DFT results

hexagonal cobalt(101̄0)/tetragonal neodymium oxybromide (001) interface / r2SCAN+rVV10 with HSE06 band edges (remark: this method failed a lab check: a barrier's change between two metals on one substrate; 4f levels left out) / n-type Schottky barrier 1.42 eV / p-type Schottky barrier 4.08 eV
rock-salt lithium iodide (100)/cubic lithium selenide (111) interface, coincidence cell 4 / r2SCAN+rVV10 / work of separation 0.239 J/m^2 / minimum interfacial distance 2.62 Å / potential step due to the interface dipole 0.0978 eV
hexagonal titanium(0001)/α-Li₃N(101̄0) interface / r2SCAN+rVV10 (remark: this method failed a lab check: work of separation) / work of separation 1.90 J/m^2
monoclinic GaIn₄N₅ (P2₁) / an estimate of the branch point (r2SCAN) / charge neutrality level (CNL) measured from the top of the valence band 1.42 eV
cubic sodium fluoride (100)/rhombohedral RbPrSe₂(101̄4) heterojunction / r2SCAN+rVV10 with HSE06 band edges (remark: 4f levels left out) / VBO (film − the substrate) -4.51 eV / CBO (film − the substrate) 1.81 eV
monoclinic Hf₂CdCaO₆ (P2₁/m) / r²SCAN / average volume per atom 12.6 Å³ per atom
cubic MgAg(110)/monoclinic Bi₂In₄S₉(001) interface / r2SCAN+rVV10 with HSE06 band edges (remark: this method failed a lab check: a barrier's change between two metals on one substrate) / n-type Schottky barrier 0.612 eV / p-type Schottky barrier 1.69 eV
cubic thallium monoselenide (TlSe) (Fm3̄m), (210) surface plane / r2SCAN+rVV10 / electron work function 4.83 eV
trigonal beryllium fluoride (101̄1)/cubic scandium fluoride (110) heterojunction / r2SCAN+rVV10 with HSE06 band edges / VBO (film − the substrate) -0.174 eV / CBO (film − the substrate) 2.10 eV
Pbam PbZrO3(100) on P4mm PbTiO3(100) / r2SCAN+rVV10 / work of separation 1.12 J/m^2 / minimum interfacial distance 1.94 Å / potential step due to the interface dipole -0.941 eV
Fm-3m SrF2(111) on C2/m MnPS3(001) / r2SCAN+rVV10 with HSE06 band edges / VBO (film − the substrate) -3.11 eV / CBO (film − the substrate) 2.97 eV
cubic HfW₂(100)/tetragonal zinc silicon arsenide (100) interface / r2SCAN+rVV10 with HSE06 band edges (remark: this method failed a lab check: a barrier's change between two metals on one substrate) / n-type Schottky barrier 1.23 eV / p-type Schottky barrier 0.462 eV